Calculated properties

compound, case, functional, remark, min. Hf-O bond distance [Å], longest Hf-O bond distance [Å], hafnium–oxygen bond distance to the adsorbate [Å]
hydroxylated m-HfO2(-111) with terminal and bridging OH coverages of 2.3 and 2.3 nm⁻², "surface Hf atom (bonded to 6 O, and to O of the adsorbate; 1.9 Å below the adsorbate-free surface's top heavy atom; one of 2 alike) beside the adsorbed product of the step Fe(CO)5 → Fe(CO)4* + CO, 0.76 nm⁻² coverage", r²SCAN+rVV10, the product may have lower forms, 2.01, 2.24, 2.45